At the r²SCAN level, rhombohedral barium lead zirconium oxide (Ba₂PbZrO₆) in R32, #155 shows a volume of 15.2 Å³/atom. At the r2SCAN+rVV10 level, monoclinic Be₂F₆Ge in C2, #5 shows a volume of 12.2 Å³/atom. According to GGA-PBE, Fe3Pd2Zn in P-3m1 has a volume of 13.5 Å³/atom. According to r²SCAN, rhombohedral hafnium selenide (Hf₂Se) in R3m, #160 has a volume of 20.8 Å³/atom. At the r²SCAN level, hexagonal thorium iridium silicide (ThIrSi) in P6̄m2, #187 shows a volume of 20.9 Å³/atom. At the r2SCAN+rVV10 level, elpasolite Cl₆Cs₂LaLi shows a volume of 29.9 Å³/atom. At the r2SCAN+rVV10 level, orthorhombic sodium zinc telluride (Na₂ZnTe₂) in Ibam, #72 shows a volume of 28.2 Å³/atom. According to r²SCAN, HgTl4P2 in R-3m has a volume of 30.0 Å³/atom.